Simulation summary

H/3C-SiC(001)-2×1, reaction AlCH3(g) + H* → AlH(CH3)* (insertion in a surface bond) at a surface Si atom, 1.52 nm² simulation cell; r2SCAN+rVV10; TS distance between the Al and Si atoms that become bonded 2.49 Å; TS distance between the Al and H atoms that become bonded 1.65 Å; R(Si-H) in the transition-state geometry, bond broken 1.85 Å; lower bound on the imaginary frequency of the transition state 594 1/cm